Calculated properties

Within HSE06, Ni2RuSe4 [P-1] is found to have a calculated band gap of 0.00 eV. Within HSE06, BaPdZnSb2 [P4/nmm] is found to have a calculated band gap of 0.00 eV. Li3PaSn2S6 [C2/m] was studied in HSE06, where its calculated band gap equals 1.77 eV. Within HSE06, Bi2NiTiO6 [R3] is found to have a calculated band gap of 3.76 eV.